compound; case; method; remark; result
a-HfO2 (6.7 OH/nm²); reaction O-H* + MoF6 → O-MoF5* + HF (with that O pulled off the surface), A = 1.19 nm², P = 10 Pa; transition-state theory on r²SCAN+rVV10; "this method missed its lab check on sticking probabilities; a higher saddle may lie on the way; a lower path may exist; one patch of a glass that a learned potential made; other bonds change too; with estimated vibrations"; "log10 of the reverse rate constant in s⁻¹ (250 °C) 8.3; log10 of the reaction probability per collision (250 °C) 0.0"
argon–potassium neutral-atom pair in isolation; lowest-energy state found, zero impact parameter, as a function of c.m. collision energy; scalar-relativistic r²SCAN; not checked against measurements; "distance of closest approach (at 1 eV) 2.379 Å; distance of closest approach (at 3 eV) 2.070 Å; distance of closest approach (at 10 eV) 1.717 Å; distance of closest approach (at 30 eV) 1.368 Å; distance of closest approach (at 100 eV) 0.987 Å; distance of closest approach (at 300 eV) 0.724 Å"
TiN(100) (clean surface); "reaction Mo(C6H6)2 → C12H11Mo* + H* (by C-H scission, on the surface's metal atoms) at a full inhibitor layer of butanethiol (bound by BuSH → C4H9S* + ½ H2; 5.6 per nm²), A = 1.78 nm², P = 10 Pa"; transition-state theory on rev-vdW-DF2//r²SCAN+rVV10; "not checked against measurements; a structure isn't fully relaxed; from a constrained structure, not a true saddle; its electronic state is in doubt; the final products' energy is unknown; the inhibitors move aside, over an unknown barrier; the reference layer relaxed to a lower form; with estimated vibrations"; "log10 of the net rate per site in s⁻¹, ignoring competing reactions (150 °C) -80.9; log10 of the net rate per site in s⁻¹, ignoring competing reactions (250 °C) -65.4; log10 of the net rate per site in s⁻¹, ignoring competing reactions (350 °C) -54.9"
an isolated pair of neutral Cu and Nb atoms; lowest electronic state found, relative to the separate atoms; scalar-relativistic LDA; not checked against measurements; "interaction energy (0.7 Å apart) 550.2 eV; interaction energy (0.8 Å apart) 312.2 eV; interaction energy (0.9 Å apart) 185.4 eV; interaction energy (1 Å apart) 113.1 eV; interaction energy (1.1 Å apart) 69.49 eV; interaction energy (1.2 Å apart) 42.40 eV"